## MgRuPtAl (space group #216)
OFR2 results
density of states within about 0.2 eV of the Fermi level: 0.314 states/eV per atom
mean Fermi velocity: 7.833 10⁵ m/s

## PoO2 (polonium dioxide) (space group #225), (001) biaxial strain, ε = +3%
HSE results
calculated smallest direct gap: 3.409 eV
energy relative to the unstrained cell: 30.04 meV/atom
mean in-plane stress, positive in tension: 11.59 GPa

## MgCu2GeSeTe3 (space group #8)
HSE results
calculated band gap: 1.00 eV

## CrSn2 (space group #139)
optB88-vdW results
bulk modulus: 98 GPa

## ZrTiMoPd (space group F-43m)
r²SCAN results
phonon-limited resistivity at 300 K: 12.4 μΩ cm

## CaH4O2BrCl (space group #8)
MACE-MPA-0 (machine-learned potential) results
remark: doubtful
shear modulus (Hill average): 5.27 GPa
Young's modulus (Hill average): 14.61 GPa
Poisson's ratio (Hill average): 0.385
longitudinal speed of sound in a polycrystal: 3.857 km/s
transverse speed of sound in a polycrystal: 1.667 km/s
elastic Debye temperature: 211.6 K

## WMoPd4 (space group #123)
GGA-PBEsol results
density of states within about 0.2 eV of the Fermi level: 0.747 states/eV per atom
shear modulus (Hill average): 107.3 GPa
Young's modulus (Hill average): 279.8 GPa
elastic constant C11: 435.1 GPa
elastic constant C12: 108.0 GPa
elastic constant C13: 174.8 GPa

## InGaAl2P4 (space group #82)
r²SCAN results
static dielectric constant: 10.8

## CdAsS2Br (space group #12)
GGA-PBEsol results
formation energy: -0.48 eV per atom

## Au2SiTe3 (space group #36)
HSE06+D3 results
volume: 31.4 Å³ per atom

## SnPb2O4 (space group #1)
DFT-LDA results
formation energy: -1.36 eV per atom

## InSbS (space group #11)
vdW-DF2 results
formation energy: -0.42 eV per atom

## TiTeSe4 (space group C2/m), on the lattice of ZrTeSe4
r²SCAN+D3(BJ) results
lowest optical phonon at the zone centre (negative if imaginary): -40.07 cm⁻¹

## 2H-CuAlO2 (space group P63/mmc)
r²SCAN results
lowest optical phonon at the zone centre (negative if imaginary): 76.78 cm⁻¹
mean lattice thermal conductivity at 300 K: 64.83 W/(m K)
lattice thermal conductivity across the c axis at 300 K: 57.24 W/(m K)
lattice thermal conductivity along the c axis at 300 K: 80.02 W/(m K)
mean lattice thermal conductivity at 300 K with a single isotope of each element: 65.82 W/(m K)
experiment: CuAlO2 (delafossite, R-3m): thermal conductivity 3.5 W/(m K) (298 K, bulk material), thermal conductivity 3.5 W/(m K) (298 K)

## HfV2Si6 (space group C222)
HSE results
calculated band gap: 0.00 eV

## TiNi2Al3 (space group #164)
GGA-PBEsol results
formation energy: -0.52 eV per atom

## Fr3Cs3H2Cl4 (space group #12)
GGA-PBEsol results
formation energy: -1.36 eV per atom

## MgHfIrGa (space group F-43m)
SevenNet-l3i5 (machine-learned potential) results
bulk modulus: 130 GPa

## Si3Te4 (space group #166)
optB86b-vdW results
remark: doubtful
density of states within about 0.2 eV of the Fermi level: 0.492 states/eV per atom

## MgYNi4 (space group F-43m)
GGA-PBEsol results
lattice constant a: 6.905 Å
density: 7.020 g/cm³
mean distance to the nearest neighbour: 2.567 Å
experiment: a = 7.023 Å (C15b, 298 K, phase in as-cast multiphase alloy, some Cu on Ni sites, XRD Rietveld refinement)

## AuAs (space group #164)
GGA-PBEsol results
calculated band gap: 0.00 eV

## Li3Ag (space group #65)
GGA-PBEsol results
density of states within about 0.2 eV of the Fermi level: 0.388 states/eV per atom
mean Fermi velocity: 7.316 10⁵ m/s
Drude plasma energy (mean over directions): 6.702 eV
resistivity times mean free path, ρλ (mean over directions): 9.682 10⁻¹⁶ Ω m²

## Ce2Mn2SiGe (space group #99)
HSE results
density of states within about 0.4 eV of the Fermi level: 0.729 states/eV per atom
energy of mixing from CeMnSi and CeMnGe in the P4/nmm structure: 3.036 meV/atom

## Ag2GaBS4 (space group #82)
DD-r²SCANH results
calculated band gap: 3.13 eV

## awaruite (Ni3Fe), (001) biaxial strain, ε = -1.2%
r²SCAN results
lowest optical phonon at the zone centre (negative if imaginary): 213.3 cm⁻¹

## Li2InAlSeS3 (space group P1), +0.8% biaxial strain in the (001) plane
r²SCAN results
remark: without LO-TO splitting
highest zone-center phonon: 430 cm⁻¹

## Ti2NbSb (space group #123)
MACE-MPA-0 (machine-learned potential) results
lowest optical phonon at the zone centre (negative if imaginary): 110.6 cm⁻¹

## ZrAg5Ga (space group #123), in the ZrPd5Ga lattice
r²SCAN results
density of states within about 0.2 eV of the Fermi level: 0.844 states/eV per atom

## Sc2ZrZn6 (space group #191)
MACE-MPA-0 (machine-learned potential) results
lowest optical phonon at the zone centre (negative if imaginary): 95.96 cm⁻¹

## MgCd3O4 (space group #139)
HSE06+BSE results
median energy of the optical transitions: 6.025 eV

## Ag3AuSn2 (space group #164)
PET-OMat-S (machine-learned potential) results
formation energy: 0.03 eV per atom

## zinc-blende aluminum phosphide
AFQMC results
bulk modulus: 93 GPa
experiment: bulk modulus 95 GPa